compound, system, method, remark, result
"SiMe2Cl2 adsorbed on bare CoSi2(111), ending in a Si-Co-Si trilayer", "adsorbed without dissociation, 0.91/nm²", r2SCAN+rVV10, "at best metastable, as a reacted form is lower in r2SCAN+rVV10", "E_def,surf 0.00 eV; adsorbate distortion energy 0.00 eV; E_int between the deformed adsorbate and surface -0.42 eV; nonlocal dispersion contribution to the adsorption energy -0.32 eV"
4-layer stack of InSe in AbbA BccB CbbC BaaB stacking, "stacking listed bottom to top, anions in uppercase", DFT-LDA, not checked against measurements, perpendicular separation of neighbouring atomic planes across the gap between layers 1 and 2 from the bottom 2.876 angstrom; perpendicular separation of neighbouring atomic planes across the gap between layers 2 and 3 from the bottom 2.953 angstrom; perpendicular separation of neighbouring atomic planes across the gap between layers 3 and 4 from the bottom 2.877 angstrom
gaseous tris(dimethylamido)bismuth (Bi(NMe2)3), "N atom (bonded to 2 C and Bi; one of 3 alike), free molecule", PBEsol ΔSCF on r2SCAN+rVV10 geometries, "its lab check passed, but lacked some of these elements", "N 1s ionization potential (IP, relative to vacuum, aligned to one experimental line) 403.20 eV; XPS chemical shift of N 1s vs. N bonded to 3 H in NH3(g) -2.32 eV"
the gas-phase reaction BiH2(OiPr) → BiH2 + OiPr, -, r2SCAN-D4//PBE0-D3(BJ), not checked against measurements, bond dissociation energy at 298 K (as an enthalpy) 218.1 kJ mol⁻¹